| Compound | Symmetry | Method | BSE absorption cross-section at the first O K-edge peak [Mb] |
|---|---|---|---|
| SbNOF₆ | P1, triclinic | the Bethe-Salpeter equation for an X-ray absorption spectrum (on r2SCAN's bands) | 9.67 |
| WOF4 | I4 | the Bethe-Salpeter equation for an X-ray absorption spectrum (on r2SCAN's bands) | 4.53 |